DFT results

- CH3CH2OH* dissociation to CH3CHOH* and H* on Rh(111) with 1.9 preadsorbed methylcyclopentadienyl groups per nm², cell cross-section 1.57 nm^2: r²SCAN+rVV10//rev-vdW-DF2 (remark: the same calculation in rev-vdW-DF2 missed its lab check on clean surfaces' barriers; the slab's lower magnetic state isn't used) forward barrier Ea,fwd, referenced to the adsorbed reactant 0.68 eV, Ea,rev (from separately adsorbed products) 0.87 eV
- surface step Ir(cyclo[C(CHCH3)CHCHCHCH])* → Ir* + cyclo[C(CHCH3)CHCHCHCH]* on N-precovered Ir(111) (3.9 N nm⁻²), cell cross-section 1.03 nm^2: optB88-vdW//rev-vdW-DF2 (remark: the same calculation in rev-vdW-DF2 missed its lab check on clean surfaces' barriers; DFT didn't follow the whole path) forward barrier Ea,fwd, referenced to the adsorbed reactant 2.35 eV, Ea,rev (from separately adsorbed products) 1.96 eV, TS energy shift, covered minus clean surface, gas-referenced 1.66 eV
- CH3OH(a) → CH3O(a) + H(a) on the Ru(0001) surface with a preadsorbed chlorine density of 5.9 atoms/nm², cell cross-section 1.02 nm^2: rev-vdW-DF2 (remark: this method missed its lab check on clean surfaces' barriers) forward barrier Ea,fwd, referenced to the adsorbed reactant 0.97 eV, Ea,rev (from separately adsorbed products) 0.92 eV, TS energy shift, covered minus clean surface, gas-referenced 0.09 eV
- breakup of surface-bound CH3OH into adsorbed CH3 and OH fragments on the (321) face of molybdenum already carrying 9.0 CO per square nanometer, cell cross-section 1.11 nm^2: RPBE//rev-vdW-DF2 (remark: the layer has a lower arrangement that the search missed; the search may have missed a lower arrangement of the layer; the barrier may be too low, as DFT didn't follow the whole path) forward barrier Ea,fwd, referenced to the adsorbed reactant 1.52 eV, transition-state energy relative to the gas-phase reactant 1.26 eV
- AlH(CH3)Cl* → AlH(CH3)* + Cl* on θ-CuAl2(101) (Al/Cu-terminated): r²SCAN+rVV10//rev-vdW-DF2 (remark: the same calculation in rev-vdW-DF2 missed its lab check) forward barrier Ea,fwd, referenced to the adsorbed reactant 0.04 eV, transition-state energy relative to the gas-phase reactant -1.61 eV